Simulation summary

Compound & Space group & System & Functional & Remark & Result \\
\hline
anti-CdI2-type ditantalum carbide & - & Ta-site Re (Re(Ta)), 1 of 18 replaced & HSE12s & - & density of states N(E) averaged over approximately E_F ± 0.4 eV 0.251 states/eV per atom \\
Ti-Nb-Pd-Zn compound TiNbPdZn & P4mm & (110) facet, 4.0 Å thick layer & vdW-DF-cx & - & E_vac − E_F 3.74 eV \\
W-Ir-In compound WIr₂In & P4/mmm & (110) facet, 16.1 Å thick layer & DFT-r2SCAN & - & surface energy 2.21 J/m² \\
Cu4SnSb & F-43m & As substituting for Sn, 1 in 4 & WC & doubtful: it includes the strain energy of another functional's geometry & energy of substitution 0.43 eV \\